Simulation summary

Within r²SCAN on a learned potential's paths, Mg migration by the vacancy mechanism in MgO2 [Pa-3] (charge: 2, path: the easiest) is found to have an E_m of 1.89 eV. Within r2SCAN, the (010) surface of CuScSnSeS2 [Cmcm] (ending in Sn over 2 S, from the bulk band edges) is found to have an ionization energy of 4.55 eV. Within r2SCAN, A-site-ordered perovskite Ru4Cu3LaO12 is found to have a shortest Cu–O distance of 1.93 Å, a shortest Ru–O distance of 2.00 Å and a shortest La–O distance of 2.64 Å. Interstitial Ta in ZnTe [F-43m] was studied in HSE06, where its free-to-bound emission linewidth at 300 K (hole capture in charge state +1) equals 0.28 eV. Within r2SCAN, a (100) slab of Co8Ge [I4/mmm, no. 139] (outermost layer half a plane of Co2Ge, subsurface Co) is found to have a surface energy per unit area of 2.24 J/m2. Within r²SCAN+rVV10, a (001) slab of CuS2C2N2 [P-1, no. 2] (outermost layer S, subsurface C, from the bulk band edges) is found to have an ionization energy of 6.29 eV. A (0001) slab of Mg2BaP2 [P-3m1, no. 164] (outermost layer Mg, subsurface P, from the bulk band edges) was studied in HSE06, where its CBM depth below vacuum equals 2.48 eV. Within r²SCAN+rVV10, LaPuO2Br2 [P4mm] is found to have a shortest Pu–O distance of 2.35 Å, a shortest La–O distance of 2.38 Å, a shortest Pu–Br distance of 3.24 Å and a shortest La–Br distance of 3.25 Å.